Calculated properties

We ran PBE+U on Ag2Ni3O8Sb [R-3m, no. 166] and found that its density of states N(E) averaged over approximately E_F ± 0.4 eV is 0.438 states/eV per atom, its spin polarisation near the Fermi level is 75.10 % and its maximum atom-resolved spin moment is 1.557 μB.
When CoPW [Pnma, no. 62] (+2.4% biaxial strain parallel to (001), zero out-of-plane strain) is calculated with PBE, the density of states N(E) averaged over approximately E_F ± 0.4 eV is 0.648 states/eV per atom, the total energy per atom referenced to zero strain is 24.48 meV/atom and the mean biaxial stress (tension positive) is 12.68 GPa.
We ran LDA on C6NbTa2Ti3 [P3m1, no. 156] (+2.4% biaxial strain parallel to (0001)) and found that its density of states N(E) averaged over approximately E_F ± 0.4 eV is 0.302 states/eV per atom.
When tetragonal CoLa2O4 [I4/mmm, no. 139] (FM ordering) is calculated with PBE (remark: doubtful: the average over energy may be far from the value at the Fermi level itself, and can even change the other way), the density of states N(E) averaged over approximately E_F ± 0.4 eV is 0.316 states/eV per atom.